DFT results

Crystal	Symmetry	System	Method	E_form (EF at midgap) [eV]
Al3Ca3NbO14Si2	No. 150	Ti replacing Al, at the chemical potential limit most favorable to the defect	r2SCAN with HSE06 band edges	-0.87